DFT results

With SevenNet-0 (machine-learned potential), we obtain for RuTiBaO6 in P-31c a K0 of 75 GPa.
Calculations on Sr2Sb3AsP2 in P1 with PET-OMat-S (machine-learned potential) yield a K0 of 35 GPa.